According to r2SCAN molecular dynamics, the recoil ejection of SiBr from the surface of Si(100)-(2×1), with one Br on each dimer atom (kick along the outward normal to the group SiBr as a whole, which has 3 Si-Si bonds to the surface and whose Si lies 2.10 Å below the highest atom, 1.18 nm² cell at 0 K, one trajectory after a recoil of 17.36 eV) has a magnetization integrated over the atomic spheres of the SiBr at 77.09 fs of 0.22 μB, a magnetization integrated over the atomic spheres of the SiBr at 90.5 fs of 0.23 μB and a magnetization integrated over the atomic spheres of the SiBr at 103.54 fs of 0.27 μB.